| formula | symmetry | method | volume per atom [Å³ per atom] |
|---|---|---|---|
| Lu4Pd5In | P4/mmm | r2SCAN+SOC | 19 |